First-principles data

1. monoclinic KRbLi2Cd2O4 (Cm, No. 8): PBEsol (remark: doubtful) average high-frequency dielectric constant 4.183, polarization-averaged long-wavelength refractive index 2.045
2. monoclinic BaIn2O4 (P2_1/m, No. 11): r2SCAN+D3(BJ) average high-frequency dielectric constant 3.923, polarization-averaged long-wavelength refractive index 1.981